Simulation summary

orthorhombic Ba4MnTaO8 in #65 | r2SCAN+U and HSE06 | static dielectric constant: 20.0
Na4Al3Ge3O12Br sodalite | r2SCAN | static dielectric constant: 5.1